Computed values

## ZrNiSb (Pnma), compare: mixture
PBEsol results
band gap in PBEsol: 0.00 eV

## Lu$_{2}$Hf$_{3}$ (Cmcm), compare: mixture
PBEsol results
band gap in PBEsol: 0.00 eV

## Y6Ni23 (Fm-3m), compare: mixture
PBEsol results
band gap in PBEsol: 0.00 eV

## SrZn$_{12}$ (Fm-3c), compare: mixture
PBEsol results
band gap in PBEsol: 0.00 eV